{"compound": "TiN (100), bare", "system": "tricarbonyl(trimethylenemethane)ruthenium adsorbed on a full inhibitor layer of CF3C2H4SH (bound by CF3C2H4SH → C3H4SF3* + ½ H2; 5.6 per nm²), 1.78 nm² supercell, gas pressure 10 Pa", "method": "transition-state theory on rev-vdW-DF2//r2SCAN+rVV10", "remark": "not checked against measurements; with estimated vibrations", "log₁₀ of the equilibrium fractional surface coverage of the undissociated molecule at 250 °C, reactions excluded": -12.3}
{"compound": "(110) face of molybdenum with a half monolayer of atomic oxygen adsorbed in threefold hollow positions (2×1 periodicity)", "system": "tetrakis(ethylmethylamido)hafnium adsorbed, 1.12 nm² supercell, gas pressure 10 Pa", "method": "transition-state theory on optB88-vdW//r2SCAN+rVV10", "remark": "not checked against measurements; crowded by its periodic images", "log₁₀ of the equilibrium fractional surface coverage of the undissociated molecule at 250 °C, reactions excluded": 0.0}